{"formula": "MnCo2Se4", "sg": "C2/m", "xc": "SevenNet-l3i5 (machine-learned potential)", "Hill-averaged shear modulus GH [GPa]": 37.08, "E_Hill [GPa]": 94.15, "Poisson's ratio (Voigt–Reuss–Hill average)": 0.270, "vL (polycrystal) [km s⁻¹]": 4.136, "S-wave velocity of the polycrystalline material [km s⁻¹]": 2.323, "θD from elastic constants [K]": 300.1}
{"formula": "hexagonal LuZr8", "sg": "P6/mmm", "xc": "MACE-MPA-0 (machine-learned potential)", "Hill-averaged shear modulus GH [GPa]": 41.36, "E_Hill [GPa]": 108.0, "elastic constant C11 [GPa]": 157.3, "elastic constant C12 [GPa]": 69.17, "elastic constant C13 [GPa]": 55.09, "elastic constant C33 [GPa]": 158.7}